Simulation summary

Formula & Case & Theory & Remark & Si-Si bond length (min) [Å] & Largest bonded Si–Si distance [Å] & Si–N bond length to the adsorbate [Å] \\
\hline
bare Si(100) p(2×2) surface with tilted dimers & surface Si atom (bonded to 3 Si, and to N of the adsorbate; 0.3 Å below the adsorbate-free surface's top heavy atom) beside reacted Ta(NtBu)(NEt2)3 (split into C12H29N3Ta (on Si) and C4H10N (on Si)), surface coverage 0.42 nm⁻² & r2SCAN+rVV10 & other products may be lower & 2.38 & 2.51 & 1.82 \\